BeGeAs2 [R3m, #160] was studied in DFT (LDA) (remark: doubtful; without LO-TO splitting), where its highest phonon wavenumber at q = 0 (without LO–TO splitting) equals 557 1/cm.